DFT results

We ran DFT-HSE06 on a freestanding sheet of WSSe (+2% biaxial strain in its plane) (remark: doubtful: the step to a band edge, which was taken from another method's bands, may not hold here) and found that its valence band maximum below the vacuum level is 6.2 eV.
When Nb2BiAuO6 (space group Pmm2) is calculated with DFT-PBE, the volume is 14 A^3/atom.
When alpha-WO3 (space group P4/nmm) (-2% biaxial strain in the (001) plane) is calculated with DFT-PBEsol (remark: doubtful), the hole conductivity effective mass (directional harmonic mean) is 1.580 m_0 and the E_strained − E_unstrained is 16.56 meV per atom.
As measured, Ti4AlN3 (P63/mmc) has a = 2.988, c = 23.372 Å (413 MAX phase) and a density of 4.7 g/cm³ (413 MAX phase). When Ti4AlN3 (space group P63/mmc) is calculated with DFT-PBE, the cell length a is 2.994 Å, the c-axis lattice parameter is 23.48 Å, the ρ_calc is 4.747 g/cm^3 and the average nearest-neighbor distance is 2.187 Å.